Task: estimate the DFT-HSE06 result for a neutral Ta vacancy in ZrTiTa₂Si₈ (space group Amm2) (36-atom supercell, elemental reference states) (remark: doubtful: it includes the strain energy of another functional's geometry).
Answer: energy of formation 1.11 eV

Q: What does DFT-r2SCAN give for a neutral Ta vacancy (site 2 of 2) in TaWMoP₃ (space group Pmm2) (cell size N_atoms = 48)?
A: The average nearest-neighbor outward relaxation at the defect site is -0.073 angstrom and the maximum host-atom displacement is 0.088 angstrom.

Task: estimate the PET-OMAD-S (machine-learned potential) result for a neutral In vacancy (next to 4 P) in In2Ga3P4As (space group Cm) (30-atom cell, from the pure elements).
Answer: energy of formation 3.80 eV

Task: estimate the PET-MAD-S 1.6+D3(BJ) (machine-learned potential) result for the (001) surface of Cs₃H₂F (space group Immm) (6.5 Å thick).
Answer: E_surf 0.32 J/m^2